DFT results

formula & space group & system & functional & remark & substitution energy E$_{sub}$ [eV] \\
\hline
γ-Nb$_4$N$_3$ & I4/mmm, no. 139 & cadmium incorporated on the niobium sublattice (Cd$_{Nb}$) (5-fold site), on 1 of 20 sublattice sites & HSE06 & doubtful: it includes the strain energy of another functional's geometry & 3.55 \\
Ga$_6$AlSb$_7$ & Imm2, no. 44 & indium incorporated on the gallium sublattice (In$_{Ga}$) (site 2 of 3), on 1 of 12 sublattice sites & r2SCAN & - & 0.09 \\
wurtzite ZnS & P6$_3$mc, no. 186 & platinum incorporated on the zinc sublattice (Pt$_{Zn}$), on 1 of 18 sublattice sites & MS-B86bl & doubtful: it includes the strain energy of another functional's geometry & 3.33 \\
β-PbO$_2$ & - & tungsten incorporated on the lead sublattice (W$_{Pb}$), on 1 of 8 sublattice sites & HSE06 & doubtful: it includes the strain energy of another functional's geometry & -4.91 \\
PoSbI & C2/m & Te substituting for I, 1 in 12 & HSE06+D3(BJ) & doubtful: it includes the strain energy of another functional's geometry & 1.61 \\
Ga$_2$Al$_3$As$_2$Sb$_3$ & R3m, no. 160 & indium incorporated on the aluminum sublattice (In$_{Al}$) (next to 3 As and 1 Sb), on 1 of 12 sublattice sites & PET-MAD-S 1.6 (machine-learned potential) & - & 0.19 \\
Ge$_{13}$Si & R3, no. 146 & aluminum incorporated on the germanium sublattice (Al$_{Ge}$) (site 5 of 5), on 1 of 52 sublattice sites & r2SCAN & doubtful & 0.28 \\
TiWMn4 & F-43m & Zr substituting for Ti, 1 in 4 & r2SCAN & - & 0.61 \\
CuSi$_2$P$_3$ & Cc, no. 9 & selenium incorporated on the phosphorus sublattice (Se$_{P}$) (site 2 of 3), on 1 of 18 sublattice sites & r2SCAN & - & 1.07 \\
Zr$_3$GeN & Cmcm, no. 63 & scandium incorporated on the zirconium sublattice (Sc$_{Zr}$) (14-fold site), on 1 of 18 sublattice sites & PBEsol & - & 0.16 \\
ZrSnS$_2$Te$_2$ & - & bromine incorporated on the sulfur sublattice (Br$_{S}$) (next to 2 Sn and 1 Zr) in a sheet, on 1 of 12 sublattice sites & r2SCAN & - & -0.61 \\
WAlO$_4$ & C2/m, no. 12 & scandium incorporated on the tungsten sublattice (Sc$_{W}$), on 1 of 6 sublattice sites & r2SCAN & doubtful: it includes the strain energy of another functional's geometry & -2.80 \\
K$_2$Te$_3$ & Pnma, no. 62 & selenium incorporated on the tellurium sublattice (Se$_{Te}$) (6-fold site), on 1 of 24 sublattice sites & r2SCAN & - & 0.06 \\
InAl3PAs3 & P3m1 & Se substituting for P (next to 3 Al and 1 In), 1 in 6 & MACE-MPA-0 (machine-learned potential) & - & -0.29 \\
chalcopyrite CuInSe2 & I-42d & Y substituting for In, 1 in 8 & BEEF-vdW & doubtful: it includes the strain energy of another functional's geometry & -2.39 \\
H4CrO2Cl2 & C2/m & S substituting for O, 1 in 6 & r2SCAN & not the ground state; doubtful: the cell's symmetry or starting geometry may have kept it from a lower structure & 3.27 \\
Cu$_2$CdSnS$_2$Se$_2$ & C2, no. 5 & gallium incorporated on the tin sublattice (Ga$_{Sn}$), on 1 of 4 sublattice sites & r²SCAN+rVV10 & - & -0.66 \\
Ti$_2$ZnN MAX phase & - & lead incorporated on the titanium sublattice (Pb$_{Ti}$), on 1 of 16 sublattice sites & HSE06 & - & 3.65 \\
Al8PAs6Sb & Pmm2 & Si substituting for P, 1 in 4 & HSE06 & doubtful & 2.63 \\
Ba$_4$AgAuO$_6$ & Cmcm, no. 63 & phosphorus incorporated on the oxygen sublattice (P$_{O}$) (site 3 of 3), on 1 of 12 sublattice sites & HSE06 & doubtful: it includes the strain energy of another functional's geometry & 4.32 \\
Hf$_5$Si$_3$ & P6$_3$/mcm, no. 193 & gallium incorporated on the silicon sublattice (Ga$_{Si}$), on 1 of 12 sublattice sites & PBEsol & - & 0.76 \\
Mg$_5$Zn$_2$In & Fmmm, no. 69 & tin incorporated on the indium sublattice (Sn$_{In}$), on 1 of 4 sublattice sites & PBEsol & - & -0.18 \\
HfSTe & P$\bar{3}$m1, no. 164 & antimony incorporated on the tellurium sublattice (Sb$_{Te}$), on 1 of 8 sublattice sites & LDA & doubtful: it includes the strain energy of another functional's geometry & 1.30 \\
Fe$_4$Co$_5$Ni$_7$ & P2/m, no. 10 & chromium incorporated on the iron sublattice (Cr$_{Fe}$) (site 4 of 4), on 1 of 8 sublattice sites & PET-OMat-S (machine-learned potential) & - & 0.41 \\